Calculated properties

r²SCAN run on TiO₂ in P4₂/mnm, tetragonal, decohesion between adjacent (111) planes, rutile-type, stepped cut in a 5.46 × 10.69 Å cell at 102° (remark: not checked against measurements; may depend on the slab's thickness; the clean faces are a reconstruction, which may need heat to form) finished: ideal work of separation to form two relaxed surfaces in the most favorable configuration found with r2SCAN = 2.43 J/m2
r²SCAN+rVV10 on r²SCAN geometries run on Cu in Fm3̄m, cubic, cleavage along a (100) plane doped with Si at Cu sites, 3.92 Si atoms/nm² (1 per 4 primitive surface cells), charge-neutral supercell, cleaved between atomic layers 1.79 Å apart (remark: not checked against measurements) finished: energy per unit cross-sectional area to cleave into two relaxed surfaces = 3.86 J/m2
PBEsol on rescaled r²SCAN geometries run on MoP in P6̄m2, hexagonal, decohesion between adjacent (101̄0) planes, WC-type structure, cut between atomic planes 1.87 Å apart, with P outermost on one side and Mo on the other, reconstructed in a cell of 6.36 × 6.47 Å (remark: not checked against measurements; may be of another magnetic state) finished: ideal work of separation to form two relaxed surfaces in the most favorable configuration found with r2SCAN = 4.31 J/m2
r²SCAN+rVV10 on r²SCAN geometries run on Al₃Ni₂ in P3̄m1, trigonal, decohesion between adjacent (011̄2) planes, Ni2Al3-type, both surfaces terminated by Ni and Al, cut at an interlayer spacing of 1.83 Å (remark: not checked against measurements; the indices depend on the axes' setting, which may be turned 180° about c from the usual one) finished: relaxed work of separation W_sep in the 1×1 surface cell (both surfaces combined) = 4.48 J/m2, ideal work of separation W_sep to create two unrelaxed surfaces = 4.62 J/m2, rigid-block cohesive strength estimated at the separation of maximum traction in r2SCAN = 29.1 GPa
PBEsol on rescaled r²SCAN geometries run on GaP in F4̄3m, cubic, decohesion between adjacent (111) planes, stepped cleavage, 7.71 × 7.71 Å surface cell, γ = 60° (remark: not checked against measurements; may depend on the slab's thickness) finished: ideal work of separation to form two relaxed surfaces in the most favorable configuration found with r2SCAN = 2.16 J/m2
RPBE on rescaled r²SCAN geometries run on Rh in Fm-3m, cleavage through a sheet of Bi on Rh sites in the (111) plane, 4.0 Bi per nm² or 1 per 4 primitive cells of the plane, neutral cell, cut between atomic planes 2.19 Å apart (remark: not checked against measurements) finished: energy per unit cross-sectional area to cleave into two relaxed surfaces = 2.28 J/m2
r²SCAN run on Cd in P6₃/mmc, hexagonal, decohesion between adjacent (101̄0) planes, cut across the 1.71 Å interlayer gap (remark: not checked against measurements; may depend on the slab's thickness) finished: relaxed work of separation W_sep in the 1×1 surface cell (both surfaces combined) = 1.205 J/m2
r²SCAN+rVV10 on r²SCAN geometries run on TaN in Fm3̄m, cubic, decohesion between adjacent (111) planes, cut between planes 1.27 Å apart, Ta-terminated on one side and N-terminated on the other, reconstructed in a 3.11 × 5.38 Å cell (remark: not checked against measurements; in r2SCAN the structure is unstable, or nearly so, even before it's strained; may depend on the slab's thickness; the slab may have begun to change phase, so it may depend on the thickness; the clean faces are a reconstruction, which may need heat to form; the slab has begun to turn into another phase) finished: ideal work of separation to form two relaxed surfaces in the most favorable configuration found with r2SCAN = 1.439 J/m2
r²SCAN run on TaLiO₃ in R3c, rhombohedral, decohesion between adjacent (101̄1) planes, LiNbO₃-type structure, corrugated cut with sides interlocking by 0.60 Å, O outermost on both sides (remark: not checked against measurements; may depend on the slab's thickness; the slab may have begun to change phase, so it may depend on the thickness) finished: relaxed work of separation W_sep in the 1×1 surface cell (both surfaces combined) = 3.09 J/m2
PBEsol on rescaled r²SCAN geometries run on Si₂N₂O in Cmc2₁, orthorhombic, decohesion between adjacent (110) planes, sinoite, axes with c < b < a, cut at a 1.47 Å gap between atomic planes, both slabs ending in N (remark: not checked against measurements) finished: relaxed work of separation W_sep in the 1×1 surface cell (both surfaces combined) = 3.87 J/m2, ideal work of separation W_sep to create two unrelaxed surfaces = 5.41 J/m2, rigid-block cohesive strength estimated at the separation of maximum traction in r2SCAN = 42.3 GPa
HSE06 on r²SCAN geometries run on BAs in F4̄3m, cubic, decohesion between adjacent (111) planes, cut between planes 2.07 Å apart, B-terminated on one side and As-terminated on the other, reconstructed in a 3.38 × 5.86 Å cell (remark: not checked against measurements; may depend on the slab's thickness) finished: ideal work of separation to form two relaxed surfaces in the most favorable configuration found with r2SCAN = 3.82 J/m2
RPBE on rescaled r²SCAN geometries run on Ti in P6₃/mmc, hexagonal, decohesion between adjacent (101̄1) planes, cut across the 1.86 Å interlayer gap (remark: not checked against measurements; may be of another magnetic state; in r2SCAN the structure is unstable, or nearly so, even before it's strained) finished: relaxed work of separation W_sep in the 1×1 surface cell (both surfaces combined) = 3.54 J/m2, ideal work of separation W_sep to create two unrelaxed surfaces = 3.65 J/m2, rigid-block cohesive strength estimated at the separation of maximum traction in r2SCAN = 16.5 GPa